DFT results

Q: What does HSE06+D3(BJ) give for Ge4As3PSe4 (space group P1)?
A: The formation energy referenced to the C2/m phases of GeAsSe and GePSe is 3.285 meV per atom.